{"compound": "CdZnTe2", "space_group": "P-3m1", "method": "r²SCAN+rVV10", "volume [Å³/atom]": 30.9}
{"compound": "LaYAl2O6", "space_group": "I-42m", "method": "GGA-PBEsol", "lattice constant a [Å]": 5.258, "lattice constant c [Å]": 7.538, "density [g/cm³]": 6.021, "mean distance to the nearest neighbour [Å]": 1.993, "shortest distance from Y to its first shell of neighbours [Å]": 2.328, "longest distance from Y to its first shell of neighbours [Å]": 2.629}
{"compound": "Co2PdNi3", "space_group": "P3m1", "method": "PET-OMat-S (machine-learned potential)", "volume [Å³/atom]": 11.7}
{"compound": "ZrTi2VC4", "space_group": "Pmmm", "system": "-3.6% (001) biaxial strain", "method": "GGA-PBEsol", "density of states within about 0.2 eV of the Fermi level [states/eV per atom]": 0.305}